formula, system, method, remark, result
"grain-boundary Au in fcc Cu, S11 (113)[1-10] symmetric tilt boundary", "substituting for Cu 1.2 Å from the boundary plane, one solute atom per 0.85 nm²", r2SCAN meta-GGA, this method missed its lab check, segregation energy relative to a substitutional site in bulk Cu (negative = favorable segregation) -0.12 eV
"Mg-segregated Cu(111)/wz-AlN(000-1) coincidence interface, N-terminated", "substituting for Cu 0.8 Å from the interface plane, one solute atom per 0.72 nm², matched at 13:9 surface cells, rotated by 13.9°, AlN strained by -2.2% and -2.2%", r2SCAN meta-GGA, "not checked against measurements; an idealized interface, with no sites tried inside the AlN; the cell's two interfaces act on each other across the thin layer", segregation energy relative to a substitutional site in bulk Cu (negative = favorable segregation) -1.91 eV
In segregated to the coincidence interface between Cu(001) and TiN(001), "one solute atom per 0.83 nm², matched at 13:9 surface cells, rotated by 33.7°, TiN strained by 1.5% and 1.5%", RPBE, "not checked against measurements; an idealized interface, with no sites tried inside the TiN", energy change on moving the solute from a substitutional site in bulk Cu to the most stable segregation site -0.76 eV